Computed values

Task: estimate the PBEsol (partly with r²SCAN force constants) + T-matrix and Boltzmann transport result for As on O's site in monoclinic HfO2 (P21/c) (threefold O site, charge +1, As relaxed off the site, like an interstitial beside a vacancy, no free-carrier scattering, 1e20 defects/cm³, averaged over directions) (remark: the same calculation in r2SCAN missed its lab check on dopants that give free carriers; the defect's scattering is probably a little low; the host's anharmonic force constants fit less well than usual).
Answer: lattice thermal conductivity at 300 K (free paths limited by boundaries to 20 nm) 4.27 W/(m K), lattice thermal conductivity at 300 K (free paths limited by boundaries to 100 nm) 5.98 W/(m K) and lattice thermal conductivity at 300 K (free paths limited by boundaries to 1000 nm) 7.95 W/(m K)

Task: estimate the PBEsol (partly with r²SCAN force constants) + T-matrix and Boltzmann transport result for Sn_C in 3C-SiC (No. 216) (charge state +3, 3 unpaired electrons, free-carrier scattering neglected, defect concentration 1 × 10²⁰ cm⁻³) (remark: the same calculation in r2SCAN missed its lab check on dopants that give free carriers; the defect's scattering is probably a little low; leaves out scattering by the defect's spin or reorientation; may not be converged in the phonon mesh; from a small supercell, whose images affect the defect strongly).
Answer: lattice thermal conductivity at 300 K (with only the defect's force-constant change) 226 W/(m K)